DFT (r2SCAN) run on layered hexagonal AlN (flatness imposed) with an P content of 2.08% on the anion sublattice, Al48PN47 periodic cell, no epitaxial constraint, relaxed lattice (remark: not checked against measurements) finished: ΔE relative to wurtzite = 253.2 meV per formula unit
HSE06 on r²SCAN+rVV10 geometries run on layered hexagonal (held flat) AlN with Mg on 12.5% of the cation sites and Hf on 12.5% of the cation sites, with the dopants confined to every second basal plane, Al36Mg6Hf6N48 periodic cell, no epitaxial constraint, relaxed lattice (remark: not checked against measurements) finished: ΔE relative to wurtzite = 136.5 meV per formula unit